Relaxed structures from a DFT study of these cases:
- interstitial C in Al3Ir (P63/mmc)
- off-center C on Al's site in Al3Ir (P63/mmc)
- the rearranged defect that began as C on Al's site in Al3Ir (P63/mmc)
- the rearranged defect that began as C on Ir's site in Al3Ir (P63/mmc)

They can include metastable forms and reference structures, such as a clean host or a free molecule. Learned potentials proposed many of the starting structures, and made any amorphous part.

A periodic cell (Al143CIr48), relaxed in r2SCAN:
192
Lattice="0 14.7977 0 -12.8152 -7.3988 0 0 0 15.4916" pbc="T T T"
Al -4.245 -2.438 0.64
Al -10.671 1.118 0.618
Al -6.381 1.242 0.643
Al -4.238 4.873 0.611
Al -8.55 4.972 0.622
Al -2.118 8.61 0.622
Al -6.516 8.688 0.621
Al -0.005 12.433 0.608
Al -8.392 -2.376 0.708
Al -0.23 4.949 0.683
Al -10.801 8.483 0.669
Al -2.042 1.27 0.874
Al -10.678 -3.659 1.076
Ir -0.014 2.58 1.71
Al -10.714 3.59 1.843
Ir -10.676 5.986 1.821
Al -4.371 7.42 1.848
Ir -6.24 -1.153 1.897
Ir -8.562 2.413 1.94
Ir -4.381 2.555 1.88
Ir -6.514 6.212 1.94
Ir -2.28 6.223 1.863
Ir -0.032 9.758 1.945
Ir -4.31 9.88 1.942
Al -2.137 11.049 1.929
Ir -2.048 13.483 1.906
Ir -8.52 -4.918 1.96
Ir -10.649 -1.197 1.971
Al -4.101 0.092 2.034
Al -6.488 3.742 1.954
Al -0.044 7.285 2.05
Al -6.418 -3.621 2.07
Al -8.462 -0.051 2.075
Al -8.682 7.425 2.07
Al -12.694 -7.327 2.333
Al -2.143 3.691 2.26
Al -10.678 1.255 3.233
Al -4.3 4.957 3.245
Al -6.391 8.61 3.237
Al -0.014 12.259 3.235
Al -10.817 -5.27 3.292
Al -9.215 -2.851 3.346
Al -4.222 -2.385 3.276
Al -6.289 1.243 3.29
Al -8.676 4.936 3.286
Al -2.2 8.564 3.264
Al -12.2 -2.937 3.369
Al -0.751 1.991 4.064
C -11.954 -6.601 4.195
Al -3.93 2.409 4.335
Al -10.869 6.491 4.286
Al -6.581 -1.328 4.409
Al -2.092 -1.004 4.395
Al -1.955 5.976 4.353
Al -8.497 2.43 4.485
Al -6.426 6.115 4.48
Al -0.031 9.846 4.489
Al -4.28 9.912 4.487
Al -10.752 -1.08 4.553
Al -8.457 9.722 4.553
Al -10.722 -3.72 5.518
Al -4.341 -0.023 5.702
Al -6.308 3.619 5.746
Al -2.071 3.692 5.746
Al -10.637 3.759 5.697
Al -4.209 7.384 5.704
Ir -8.535 -2.475 5.845
Al -0.014 0.045 5.817
Ir -6.478 1.179 5.843
Ir -10.696 1.279 5.8
Ir -8.419 4.84 5.835
Ir -12.788 4.945 5.805
Ir -4.242 4.934 5.811
Al -8.496 7.305 5.804
Ir -6.359 8.591 5.802
Ir -2.141 8.723 5.82
Al -2.132 11.179 5.761
Ir -4.305 12.307 5.832
Ir -12.812 -2.353 5.867
Al -8.589 -0.018 5.862
Ir -2.221 1.195 5.933
Al -0.033 7.467 5.876
Ir -10.537 8.585 5.945
Al -6.424 11.068 5.853
Al -12.753 -4.886 7.012
Al -10.67 6.139 7.036
Al -10.691 -1.358 7.147
Al -6.396 -1.231 7.088
Al -2.194 -1.201 7.087
Al -4.249 2.429 7.071
Al -12.784 2.543 7.117
Al -8.539 2.482 7.12
Al -6.342 6.133 7.108
Al -2.15 6.166 7.059
Al -4.249 9.842 7.116
Al -8.639 -4.919 7.153
Al -10.676 1.197 8.346
Al -8.53 4.947 8.349
Al -4.235 4.896 8.347
Al -6.428 8.634 8.345
Al -2.105 8.629 8.349
Al -0.009 12.388 8.34
Al -8.506 -2.461 8.376
Al -6.408 1.23 8.361
Al -2.095 1.265 8.395
Al -0.049 4.925 8.371
Al -10.715 8.586 8.386
Al -4.282 12.318 8.361
Al -10.672 -3.699 9.645
Al -4.254 0.008 9.647
Al -10.681 3.687 9.632
Al -4.279 7.404 9.64
Al -12.811 -7.394 9.71
Ir -12.808 -4.926 9.682
Ir -10.669 -1.231 9.708
Ir -6.39 -1.231 9.679
Al -12.813 -0.004 9.691
Al -8.533 -0.003 9.703
Ir -8.542 2.461 9.69
Ir -4.279 2.476 9.69
Al -6.409 3.701 9.672
Al -2.135 3.701 9.706
Ir -10.678 6.154 9.664
Ir -6.413 6.167 9.678
Ir -2.144 6.172 9.659
Al -8.546 7.398 9.687
Ir -8.532 9.868 9.717
Ir -4.267 9.87 9.686
Ir -0.002 9.857 9.681
Al -6.4 11.1 9.71
Al -2.13 11.1 9.669
Ir -2.122 13.562 9.685
Al -10.654 -6.137 10.999
Al -12.786 -2.458 10.993
Al -8.56 -2.475 11.014
Al -4.262 -2.443 10.998
Al -10.676 1.229 11.002
Al -6.388 1.227 10.995
Al -2.142 1.236 11.019
Al -12.798 4.911 10.978
Al -8.554 4.912 10.985
Al -4.28 4.953 10.982
Al -6.412 8.634 11.003
Al -2.156 8.637 10.987
Al -12.777 -4.904 12.228
Al -6.431 -1.244 12.239
Al -8.521 2.453 12.248
Al -4.286 2.491 12.244
Al -10.675 6.189 12.209
Al -6.424 6.153 12.24
Al -2.112 6.163 12.211
Al -4.273 9.893 12.247
Al -0.015 9.856 12.244
Al -2.113 13.549 12.246
Al -8.561 -4.905 12.298
Al -10.673 -1.26 12.293
Ir -8.475 -2.427 13.55
Al -4.273 0 13.509
Ir -6.409 1.239 13.54
Ir -2.149 1.225 13.549
Al -10.671 3.702 13.505
Ir -12.808 4.929 13.521
Ir -8.53 4.928 13.532
Ir -4.283 4.95 13.524
Ir -0.064 4.973 13.512
Al -4.269 7.411 13.502
Ir -10.676 8.57 13.523
Ir -2.137 8.649 13.54
Ir -4.264 12.332 13.547
Al -12.807 0.015 13.588
Al -8.554 0.009 13.603
Al -0.008 -0.001 13.56
Ir -10.68 1.256 13.551
Al -6.398 3.697 13.593
Al -2.156 3.698 13.55
Al -8.526 7.406 13.579
Ir -6.388 8.626 13.551
Al -6.403 11.089 13.603
Al -2.131 11.112 13.589
Al -10.694 -3.698 13.786
Al -0.041 2.471 14.798
Al -10.667 6.126 14.813
Al -2.193 6.193 14.826
Al -8.672 -4.875 14.937
Al -10.7 -1.36 14.94
Al -6.348 -1.196 14.861
Al -2.146 -1.148 14.892
Al -4.211 2.402 14.885
Al -12.787 2.488 14.897
Al -8.554 2.469 14.897
Al -6.382 6.188 14.892
Al -4.28 9.857 14.897

A periodic cell (Al143CIr48), relaxed in r2SCAN:
192
Lattice="0 14.7977 0 -12.8152 -7.3988 0 0 0 15.4916" pbc="T T T"
Al -10.648 -6.103 0.618
Al -4.259 -2.443 0.63
Al -6.395 1.223 0.625
Al -2.141 1.387 0.606
Al -8.58 4.936 0.621
Al -4.172 4.861 0.614
Al -2.115 8.583 0.643
Al -6.453 8.655 0.628
Al -0.003 12.234 0.618
Al -8.593 -2.457 0.692
Al -10.686 1.177 0.692
Al -0.052 4.857 0.878
Ir -12.756 -5.074 1.749
Ir -10.594 -1.19 1.829
Ir -4.369 2.507 1.814
Al -12.756 7.302 1.771
Ir -6.312 -1.189 1.925
Ir -8.497 2.5 1.919
Al -6.419 3.763 1.886
Ir -10.657 6.059 1.936
Ir -2.262 6.15 1.889
Ir -6.46 6.219 1.946
Al -4.321 7.429 1.881
Ir -0.036 9.837 1.931
Ir -8.541 9.865 1.921
Ir -4.323 9.889 1.941
Ir -2.117 13.504 1.932
Al -6.457 -3.643 1.977
Al -8.477 0.028 2.011
Al -4.193 0.061 1.981
Al -10.68 3.595 2.003
Al -8.599 7.412 1.979
Al -2.16 11.058 1.963
Al -0.054 7.314 2.13
Al -10.743 -3.696 2.173
Al -2.098 3.607 2.357
Al -1.806 1.008 3.224
Al -4.299 5.045 3.249
Al -10.822 -6.138 3.295
Al -4.302 -2.452 3.257
Al -6.322 1.297 3.281
Al -12.796 4.947 3.252
Al -8.539 4.9 3.255
Al -2.129 8.585 3.285
Al -6.408 8.652 3.258
Al -8.823 -2.382 3.411
Al -10.762 0.939 3.41
Al -11.789 -1.818 3.859
C -1.989 2.659 4.221
Al -0.025 3.003 4.21
Al -4.014 2.561 4.331
Al -1.895 6.076 4.373
Al -8.554 -4.931 4.464
Al -6.5 -1.248 4.464
Al -8.607 2.404 4.465
Al -12.787 2.503 4.481
Al -10.632 6.197 4.485
Al -6.429 6.178 4.503
Al -4.232 9.866 4.494
Al -2.151 13.501 4.514
Al -10.636 -3.641 5.546
Al -12.808 -7.314 5.638
Al -12.725 0.036 5.561
Al -8.666 -0.067 5.702
Al -4.352 -0.009 5.706
Al -6.439 3.641 5.732
Al -4.204 7.347 5.749
Ir -6.524 1.177 5.828
Al -2.152 3.724 5.846
Al -10.665 3.785 5.836
Ir -4.351 4.899 5.814
Ir -12.807 4.988 5.808
Ir -8.525 4.982 5.806
Ir -10.617 8.632 5.835
Ir -6.332 8.601 5.811
Ir -2.116 8.652 5.829
Al -6.348 11.06 5.815
Ir -4.234 12.307 5.81
Ir -8.422 -2.523 5.888
Ir -2.22 1.128 5.877
Ir -10.66 1.382 5.891
Al -8.498 7.43 5.862
Al -2.097 11.104 5.865
Ir -0.027 4.947 5.97
Al -12.742 -4.894 7.026
Al -10.711 -1.25 6.953
Al -4.323 2.451 7.045
Al -8.57 -4.87 7.113
Al -6.435 -1.234 7.111
Al -2.131 -1.163 7.127
Al -12.775 2.421 7.124
Al -8.553 2.445 7.116
Al -6.366 6.127 7.125
Al -10.723 6.232 7.115
Al -2.042 6.228 7.074
Al -4.251 9.827 7.124
Al -2.121 1.305 8.336
Al -8.561 4.948 8.342
Al -4.212 4.925 8.331
Al -6.427 8.625 8.347
Al -4.26 12.332 8.345
Al -0.013 12.321 8.347
Al -10.67 -6.131 8.36
Al -12.782 -2.46 8.417
Al -8.575 -2.423 8.376
Al -10.656 1.189 8.378
Al -6.423 1.223 8.351
Al -2.118 8.644 8.37
Al -4.261 0.01 9.649
Al 0 0.004 9.638
Al -6.397 3.71 9.635
Ir -12.804 -4.931 9.678
Al -10.671 -3.691 9.68
Al -6.407 -3.692 9.66
Ir -10.668 -1.225 9.689
Ir -6.395 -1.223 9.697
Al -12.808 0.005 9.67
Al -8.535 0.007 9.705
Ir -8.532 2.476 9.701
Ir -4.26 2.476 9.656
Al -10.677 3.698 9.673
Al -2.121 3.713 9.693
Ir -10.681 6.167 9.679
Ir -6.411 6.176 9.69
Ir -2.137 6.179 9.688
Al -8.546 7.4 9.694
Al -4.274 7.403 9.664
Ir -8.538 9.866 9.694
Ir -4.271 9.867 9.69
Ir -0.003 9.87 9.701
Al -2.137 11.102 9.704
Ir -2.133 13.562 9.691
Al -10.684 -6.167 10.986
Al -8.53 -2.479 11.005
Al -4.284 -2.452 10.993
Al -12.803 -2.445 11.02
Al -10.691 1.248 11.006
Al -6.402 1.246 10.984
Al -2.129 1.211 10.968
Al -8.526 4.919 10.99
Al -4.29 4.944 10.971
Al -12.804 4.953 10.993
Al -6.392 8.643 10.993
Al -2.13 8.625 11.006
Al -10.655 -1.218 12.24
Al -6.421 -1.214 12.249
Al -8.549 2.451 12.25
Al -4.257 2.471 12.203
Al -0.009 2.469 12.212
Al -10.653 6.169 12.239
Al -6.409 6.182 12.248
Al -2.154 6.158 12.243
Al -8.539 9.847 12.241
Al -4.255 9.873 12.249
Al -2.14 13.555 12.247
Al -0.007 9.885 12.251
Al -12.811 -7.382 13.536
Al -10.674 -3.693 13.535
Ir -6.422 1.23 13.53
Ir -2.149 1.234 13.515
Al -6.419 3.7 13.523
Ir -8.545 4.939 13.546
Ir -4.279 4.928 13.519
Al 0 7.392 13.535
Ir -10.66 8.636 13.526
Al -6.397 11.099 13.544
Ir -8.532 -2.475 13.558
Al -8.561 -0.008 13.605
Al -4.281 -0.003 13.551
Ir -10.689 1.244 13.559
Al -10.68 3.707 13.568
Al -2.142 3.697 13.564
Ir -12.81 4.948 13.551
Ir -0.007 4.928 13.556
Al -8.531 7.402 13.589
Al -4.261 7.395 13.572
Ir -6.396 8.635 13.553
Ir -2.129 8.639 13.561
Al -2.127 11.108 13.597
Ir -4.266 12.332 13.55
Al -12.786 -4.892 14.808
Al -4.313 2.459 14.815
Al -8.539 -4.886 14.873
Al -10.753 -1.274 14.866
Al -6.423 -1.252 14.891
Al -2.115 -1.182 14.893
Al -12.797 2.403 14.884
Al -8.556 2.458 14.888
Al -6.381 6.148 14.898
Al -2.074 6.133 14.881
Al -10.7 6.181 14.884
Al -4.271 9.863 14.895

A periodic cell (Al144CIr47), relaxed in r2SCAN:
192
Lattice="0 14.7977 0 -12.8152 -7.3988 0 0 0 15.4916" pbc="T T T"
C -1.046 3.028 0.415
Al -4.099 -2.335 0.521
Al -0.018 4.797 0.487
Al -8.701 5.067 0.528
Al -8.672 -2.483 0.636
Al -6.417 1.157 0.629
Al -10.648 1.266 0.61
Al -2.35 1.399 0.609
Al -4.222 4.969 0.615
Al -6.426 8.57 0.609
Al -2.171 8.692 0.628
Al -10.507 -6.028 0.727
Al -0.001 12.183 0.675
Al -12.807 7.372 1.66
Al -6.351 -3.665 1.795
Al -6.449 3.714 1.818
Ir -10.68 -1.195 1.903
Ir -8.556 2.445 1.945
Ir -12.812 2.464 1.932
Ir -4.336 2.477 1.944
Al -2.168 3.733 1.934
Ir -6.394 6.168 1.932
Ir -2.16 6.21 1.936
Al -0.008 7.371 1.862
Ir -8.437 9.871 1.916
Ir -4.252 9.865 1.947
Ir -6.411 -1.214 1.951
Ir -2.163 -1.243 1.961
Al -8.552 -0.013 1.961
Al -4.27 0.015 2.026
Al -10.669 3.703 1.993
Ir -10.64 6.163 1.967
Al -8.524 7.411 2.036
Al -4.274 7.41 1.952
Al -2.135 11.107 2.012
Al -12.79 -4.913 2.074
Al -10.615 -3.688 2.345
Al -4.316 -2.482 3.22
Al -10.72 1.211 3.248
Al -8.497 4.908 3.219
Al -4.309 4.907 3.246
Al -6.375 8.69 3.246
Al -8.446 -2.492 3.271
Al -6.426 1.274 3.261
Al -0.028 4.881 3.323
Al -12.805 5.072 3.284
Al -2.094 8.613 3.262
Al -10.805 -6.192 3.411
Al -1.971 1.254 3.367
Al -10.679 -1.258 4.458
Al -6.412 -1.218 4.503
Al -2.208 -1.235 4.515
Al -4.247 2.413 4.499
Al -12.808 2.545 4.491
Al -8.574 2.459 4.498
Al -10.591 6.152 4.53
Al -6.396 6.182 4.484
Al -2.126 6.158 4.492
Al -8.541 9.807 4.486
Al -4.239 9.869 4.502
Al -10.869 -3.828 5.236
Al -0.006 0.089 5.644
Al -2.022 3.625 5.634
Ir -8.583 -2.497 5.801
Ir -4.32 -2.493 5.794
Al -8.593 -0.024 5.826
Al -12.8 0.069 5.787
Ir -6.453 1.197 5.813
Ir -10.675 1.301 5.794
Al -10.665 3.743 5.845
Al -6.363 3.665 5.781
Ir -8.481 4.905 5.791
Ir -4.209 4.889 5.792
Ir -0.02 5.054 5.846
Al -4.223 7.371 5.81
Ir -6.341 8.589 5.796
Ir -2.131 8.678 5.811
Al -6.449 11.058 5.798
Ir -0.001 12.374 5.828
Al -4.325 -0.033 5.864
Ir -2.224 1.163 5.872
Al -8.475 7.372 5.885
Ir -10.595 8.528 5.9
Al -2.143 11.133 5.852
Al -12.74 -4.91 6.884
Al -8.714 -4.872 7.115
Al -10.715 -1.374 7.081
Al -6.436 -1.272 7.125
Al -2.08 -1.183 7.141
Al -12.804 2.488 7.136
Al -8.522 2.471 7.124
Al -4.201 2.463 7.132
Al -6.359 6.128 7.122
Al -2.095 6.137 7.112
Al -10.739 6.21 7.149
Al -4.298 9.85 7.126
Al -10.649 1.183 8.336
Al -0.024 4.851 8.338
Al -8.573 4.961 8.34
Al -6.47 8.631 8.338
Al -4.226 12.336 8.342
Al -10.764 -6.182 8.422
Al -8.564 -2.447 8.359
Al -6.397 1.219 8.363
Al -2.016 1.262 8.378
Al -4.226 4.924 8.36
Al -2.15 8.638 8.364
Al -0.009 12.358 8.416
Al -6.404 -3.693 9.618
Ir 0.001 2.523 9.645
Al -6.413 3.708 9.619
Al 0 7.38 9.606
Ir -8.53 -4.911 9.682
Al -10.669 -3.7 9.665
Ir -10.657 -1.226 9.655
Ir -6.403 -1.228 9.671
Al -8.528 0.005 9.719
Al -4.259 0.016 9.67
Ir -8.538 2.459 9.676
Ir -4.29 2.488 9.68
Al -10.691 3.672 9.69
Al -2.145 3.694 9.73
Ir -10.626 6.114 9.685
Ir -6.413 6.173 9.672
Ir -2.154 6.164 9.671
Al -8.559 7.42 9.726
Al -4.284 7.404 9.672
Ir -0.004 9.83 9.678
Ir -4.277 9.861 9.675
Al -2.127 11.073 9.739
Ir -2.177 13.517 9.678
Al -12.807 7.391 9.925
Al -12.779 -2.403 10.929
Al -8.529 -2.497 11.005
Al -4.329 -2.487 10.962
Al -10.713 1.234 10.996
Al -2.083 1.161 10.985
Al -6.363 1.286 11.02
Al -8.507 4.894 10.957
Al -4.309 4.928 11.013
Al -2.112 8.571 11.023
Al -6.404 8.674 10.994
Al -10.798 -6.176 11.057
Al -12.808 5.041 11.06
Al -8.635 -4.983 12.231
Al -10.657 -1.249 12.218
Al -6.42 -1.203 12.239
Al -8.57 2.456 12.238
Al -4.093 2.474 12.241
Al -2.128 6.008 12.24
Al -6.443 6.215 12.227
Al -4.232 9.867 12.237
Al -0.012 9.982 12.23
Al -2.299 -1.295 12.297
Al -0.102 2.67 12.296
Al -10.532 6.111 12.285
Al -0.001 0.002 12.729
Ir -12.78 -2.268 13.428
Al -6.333 3.676 13.419
Al -0.01 7.522 13.421
Al -6.48 11.047 13.448
Ir -4.405 -2.53 13.498
Ir -2.208 1.147 13.459
Ir -8.428 4.892 13.495
Al -4.25 7.381 13.543
Ir -10.646 -6.137 13.575
Ir -8.594 -2.476 13.564
Al -8.565 0.001 13.589
Ir -6.424 1.212 13.573
Ir -10.663 1.304 13.554
Ir -12.809 4.918 13.592
Ir -4.175 4.892 13.579
Ir -6.417 8.58 13.551
Ir -2.161 8.716 13.574
Al -10.776 -3.684 13.687
Al -4.302 -0.064 13.667
Al -10.631 3.772 13.668
Al -8.567 7.351 13.707
Al -2.185 11.185 13.693
Al -1.912 3.607 14.111
Al -8.495 -4.904 14.844
Al -10.766 -1.182 14.845
Al -4.395 2.492 14.84
Al -6.452 -1.338 14.885
Al -1.542 -0.845 14.937
Al -0.017 1.613 14.907
Al -12.813 2.443 14.851
Al -8.474 2.518 14.875
Al -6.378 6.085 14.86
Al -2.073 6.274 14.852
Al -11.22 6.519 14.937
Al -4.342 9.898 14.873

A periodic cell (Al144CIr47), relaxed in r2SCAN:
192
Lattice="0 14.7977 0 -12.8152 -7.3988 0 0 0 15.4916" pbc="T T T"
Al -1.991 1.376 0.45
C -1.062 3.168 0.462
Al -8.499 -2.422 0.617
Al -10.685 1.167 0.601
Al -6.464 1.222 0.634
Al -4.285 4.87 0.624
Al -8.509 4.964 0.633
Al -0.185 5.028 0.58
Al -10.529 8.493 0.624
Al -6.465 8.641 0.611
Al -2.106 8.681 0.641
Al -4.276 12.291 0.625
Al -0.084 12.305 0.604
Al -0.003 14.778 1.649
Al -10.684 -3.736 1.671
Al -4.24 0.016 1.846
Ir -10.687 -1.225 1.938
Ir -6.413 -1.227 1.927
Ir -8.571 2.453 1.946
Al -10.694 3.701 1.883
Ir -6.401 6.143 1.944
Al -4.294 7.411 1.874
Ir -8.509 9.836 1.939
Ir -4.289 9.87 1.947
Ir -0.003 9.866 1.932
Al -6.416 -3.691 1.966
Al -8.558 -0.012 2.002
Ir -4.336 2.46 1.951
Al -6.434 3.682 1.963
Al -2.202 3.738 1.982
Ir -10.633 6.149 1.954
Ir -2.165 6.242 1.954
Al -0.003 7.396 1.992
Al -2.146 11.079 2.012
Ir -2.175 13.496 1.96
Al -8.517 7.383 2.053
Al -0.05 2.47 2.189
Al -8.655 -2.544 3.242
Al -12.794 5.027 3.235
Al -10.759 -6.112 3.331
Al -4.298 -2.42 3.258
Al -6.371 1.198 3.265
Al -2.107 1.22 3.292
Al -10.701 1.28 3.251
Al -8.567 4.89 3.27
Al -4.287 4.967 3.256
Al -6.365 8.629 3.259
Al -2.162 8.615 3.275
Al -12.784 -2.565 3.355
Al -6.496 -1.28 4.482
Al -10.71 -1.183 4.499
Al -2.158 -1.235 4.502
Al -8.528 2.433 4.505
Al -4.263 2.455 4.493
Al -6.414 6.149 4.501
Al -10.634 6.199 4.508
Al -2.098 6.172 4.503
Al -8.521 9.798 4.502
Al -4.269 9.899 4.507
Al -0.024 9.93 4.484
Al -10.785 -3.759 5.571
Al -0.006 0.118 5.604
Al -2.018 3.629 5.596
Ir -8.602 -2.502 5.788
Ir -4.319 -2.49 5.81
Al -4.334 -0.032 5.778
Ir -6.457 1.204 5.817
Ir -10.682 1.285 5.801
Al -10.674 3.741 5.795
Al -6.372 3.673 5.828
Ir -8.498 4.911 5.818
Ir -4.211 4.896 5.801
Al -4.234 7.38 5.793
Al -0.003 7.469 5.835
Ir -6.366 8.601 5.809
Ir -2.137 8.686 5.824
Al -6.444 11.071 5.842
Ir 0.001 12.394 5.794
Ir -12.81 -2.351 5.866
Al -8.585 -0.022 5.855
Ir -2.236 1.169 5.851
Al -8.492 7.368 5.873
Ir -10.591 8.575 5.858
Al -2.142 11.142 5.853
Al -12.801 -4.927 6.884
Al -8.634 -4.902 7.123
Al -10.708 -1.322 7.12
Al -6.394 -1.23 7.124
Al -2.122 -1.171 7.121
Al -4.218 2.448 7.116
Al -12.797 2.494 7.127
Al -8.555 2.486 7.131
Al -2.123 6.122 7.124
Al -10.727 6.196 7.129
Al -6.358 6.153 7.137
Al -4.275 9.838 7.133
Al -10.669 1.187 8.348
Al -2.067 1.281 8.348
Al -10.731 -6.167 8.369
Al -8.519 -2.441 8.355
Al -6.416 1.258 8.367
Al -4.247 4.893 8.365
Al -0.033 4.881 8.364
Al -8.538 4.961 8.369
Al -2.117 8.631 8.372
Al -6.452 8.65 8.354
Al -4.248 12.308 8.363
Al -0.033 12.348 8.36
Al -10.672 -3.694 9.601
Al -4.26 0.005 9.613
Al -10.684 3.701 9.625
Al -4.274 7.393 9.626
Ir -12.813 -4.934 9.659
Ir -8.537 -4.921 9.678
Al -6.396 -3.692 9.703
Ir -10.655 -1.226 9.668
Ir -6.399 -1.228 9.673
Al -12.81 -0.022 9.691
Al -8.525 0.012 9.722
Al -0.006 0 9.703
Ir -12.81 2.455 9.682
Ir -8.546 2.476 9.685
Ir -4.276 2.479 9.677
Al -6.416 3.713 9.705
Al -2.132 3.693 9.728
Ir -10.696 6.165 9.694
Ir -6.419 6.176 9.689
Ir -2.144 6.152 9.688
Al -8.564 7.412 9.718
Ir -4.269 9.859 9.686
Al -2.132 11.078 9.725
Ir -2.128 13.546 9.676
Al -10.722 -6.081 10.992
Al -12.737 -2.52 10.97
Al -8.585 -2.501 10.998
Al -4.247 -2.42 11.015
Al -6.339 1.249 11.021
Al -2.168 1.195 10.951
Al -10.679 1.292 10.985
Al -12.785 4.923 11.005
Al -8.612 4.934 11.021
Al -4.277 4.969 11.016
Al -6.35 8.613 10.989
Al -2.159 8.55 11.025
Al -6.476 -1.26 12.223
Al -10.688 -1.14 12.223
Al -8.507 2.453 12.242
Al -6.449 6.152 12.24
Al -8.488 9.782 12.222
Al -4.244 9.901 12.239
Al -0.036 9.868 12.236
Al -0.134 2.418 12.342
Al -4.133 2.543 12.255
Al -2.06 5.984 12.26
Al -10.767 6.291 12.263
Al -2.033 13.604 12.257
Al -10.615 -3.66 13.301
Al -4.355 -0.049 13.428
Ir -2.278 1.136 13.432
Al -4.252 7.384 13.445
Ir -12.724 -2.39 13.451
Ir -10.694 1.281 13.54
Al -10.668 3.732 13.467
Ir -6.396 8.596 13.546
Ir -10.623 8.656 13.504
Ir -8.506 -2.449 13.556
Al -8.583 0.008 13.614
Ir -6.459 1.225 13.571
Al -6.36 3.689 13.558
Ir -8.5 4.917 13.572
Ir -4.192 4.907 13.584
Ir -12.797 4.979 13.565
Al -8.541 7.379 13.627
Al -0.011 7.431 13.573
Ir -2.139 8.674 13.576
Al -6.41 11.065 13.566
Al -2.127 11.141 13.597
Ir -4.303 12.288 13.563
Al -0.028 0.132 14.001
Al -1.943 3.586 14.101
Al -8.588 -4.878 14.858
Al -10.722 -1.366 14.872
Al -6.382 -1.232 14.861
Al -2.238 -1.166 14.887
Al -4.318 2.356 14.869
Al -12.773 2.485 14.865
Al -8.573 2.5 14.876
Al -10.677 6.073 14.884
Al -6.347 6.165 14.873
Al -2.234 6.276 14.868
Al -4.278 9.821 14.873
Al -12.23 -4.684 15.009
